{"compound": "SnS2 (tin disulfide)", "system": "two-dimensional structure", "method": "WC", "calculated smallest direct gap [eV]": 1.151}
{"compound": "La2FeAlO6", "space_group": "P4/mmm", "method": "DFT-PBEsol", "density of states N(E) averaged over approximately EF ± 0.2 eV [states/eV per atom]": 0.252, "spin polarisation in the vicinity of the Fermi level [%]": -57.75}
{"compound": "tetragonal SrCrSi2", "space_group": "I4/mmm, No. 139", "system": "at 4 GPa", "method": "DFT (LDA)", "density of states N(E) averaged over approximately EF ± 0.2 eV [states/eV per atom]": 0.488}
{"compound": "trigonal Cu2InAlO4", "space_group": "P-3m1, No. 164", "system": "on the lattice of Cu2GaAlO4", "method": "DFT-PBEsol", "average distance from each atom to its closest neighbor [Å]": 1.835, "⟨d⟩ from the In site to its 6 NNs [Å]": 2.074}